Task: estimate the ωB97M-V//r2SCAN+rVV10 result for the reaction [C6H4N3]* + Ru(EtCp)2 → EtCp* + [C6H4N3]Ru(EtCp) (Ru(EtCp)2 = bis(ethylcyclopentadienyl)ruthenium) at a full inhibitor layer of benzotriazole (bound by benzotriazole + OH* → C6H4N3* + H2O; 2.1 per nm²), less one molecule per cell, on amorphous SiO2 surface with an OH density of 4.1 nm⁻² (1.45 nm² cell) (remark: not checked against measurements; one patch of a glass that a learned potential made; the reference layer relaxed to a lower form; the slab has a lower form).
Answer: ΔE_rxn (separated reactants → adsorbed products) 1.79 eV

Q: What does rev-vdW-DF2//r2SCAN+rVV10 give for the reaction N-H* + AlCl3 → N-AlCl2* + HCl on non-crystalline Si3N4 with 4.3 surface NH2 and 4.3 surface NH per square nanometer (1.16 nm² cell) (remark: not checked against measurements; its edge-sharing tetrahedra may be unusually reactive; one patch of a glass that a learned potential made; the slab has a lower form)?
A: The overall reaction energy, separated reactants to separated products is -0.93 eV.

Q: What does r2SCAN+rVV10 give for the reaction Si-F + HBr → Si-Br + HF of one molecule with one Si-F bond in FSG (SiOF) with 7 at.% F (modeled as Si36F8O68) (mean over 3 typical bonds) (remark: this method missed its lab check on reaction energies; the glass is a bond-switching model)?
A: The E(reacted glass) + E(gas-phase by-product) − E(pristine glass) − E(gas-phase reactant) is 0.78 eV.

Q: What does HSE06-D3(BJ)//r2SCAN+rVV10 give for the reaction [C2H3O2]* + HfCl4 → Cl* + [C2H3O2]HfCl3* at a full inhibitor layer of acetic acid (bound by AcOH + OH* → C2H3O2* + H2O; 3.9 per nm²), less one molecule per cell, on amorphous Ta2O5 surface with an OH density of 4.7 nm⁻² (1.27 nm² cell) (remark: not checked against measurements; in the adsorbed product the ligand only bridges to the surface; one patch of a glass that a learned potential made; the slab has a lower form)?
A: The ΔE_rxn (separated reactants → adsorbed products) is -2.14 eV.

Q: What does PBE0-D3(BJ) on r2SCAN+rVV10 geometries give for the reaction Si-CH3 + H2 → Si-H + CH4 of one molecule with one Si-CH3 bond in porous organosilicate glass (SiCOH) with two methyl groups to three Si (modelled as Si27C18O45H54) (at one 1.84 Å bond picked for a low transition state, with the attacked Si bonded to 3 O and 1 C, and the leaving C to 3 H and 1 Si at angles of 110°, 111° and 111° to the bond) (remark: the same calculation in r2SCAN+rVV10 missed its lab check on reaction energies; the glass is a bond-switching model)?
A: The E(reacted glass) + E(gas-phase by-product) − E(pristine glass) − E(gas-phase reactant) is -0.09 eV.

Task: estimate the rev-vdW-DF2 result for CH3C(CH2)N(ads) → CH3CN(ads) + CH2(ads) on CoSi2(111) with Si termination (remark: not checked against measurements).
Answer: ΔEr (each adsorbed species calculated separately) 0.79 eV

Task: estimate the optB88-vdW//rev-vdW-DF2 result for HI* dissociation to H* and I* on the Co/Si-terminated CoSi(100) surface (remark: not checked against measurements).
Answer: ΔEr (each adsorbed species calculated separately) -1.04 eV

Task: estimate the optB88-vdW//r2SCAN+rVV10 result for the reaction HfCl4 → HfCl4* (between the inhibitors) at a full inhibitor layer of 3-hexyne (bound by hexyne → C6H9* + ½ H2; 3.3 per nm²), less one molecule per cell, on clean Mo(110) surface (1.54 nm² cell) (remark: not checked against measurements).
Answer: ΔE_rxn (separated reactants → adsorbed products) -1.67 eV

Task: estimate the rev-vdW-DF2 result for Al(N(CH3)2)2(acac)* → Al(N(CH3)2)(acac)* + N(CH3)2* on the Al/Rh-terminated RhAl(110) surface (acac: acetylacetonate) (remark: this method puts whole depositions too far uphill).
Answer: ΔEr (each adsorbed species calculated separately) -0.38 eV

Q: What does rev-vdW-DF2//r2SCAN+rVV10 give for the reaction OH* + aniline → NHPh* + H2O on wz-CoO(0001) with 5.7 bridging OH nm⁻², as a model of the native oxide on cobalt (1.40 nm² cell) (remark: not checked against measurements; this method nearly closes the oxide's gap)?
A: The ΔE_rxn (separated reactants → adsorbed products) is -0.74 eV, the overall reaction energy, separated reactants to separated products is 0.00 eV and the desorption energy E_des of the gas-phase product is 0.74 eV.

Q: What does r2SCAN on r2SCAN+rVV10 geometries give for the reaction Si-C + NH3 → Si-NH2 + H-C of one molecule with one Si-C bond in a-SiCN:H (39 at.% H, Si36N22C28H54) (mean over 3 typical bonds) (remark: the same calculation in r2SCAN+rVV10 missed its lab check on reaction energies; the glass is a bond-switching model)?
A: The ΔE_rxn (vs. free molecule + empty glass, negative = favourable) is 1.73 eV.

Task: estimate the rev-vdW-DF2 result for the reaction (CH3)2NNH2* → N(CH3)2* + NH2* on Hf/N-terminated HfN(100) (remark: not checked against measurements; the program warned about an electronic state).
Answer: ΔEr (each adsorbed species calculated separately) -2.49 eV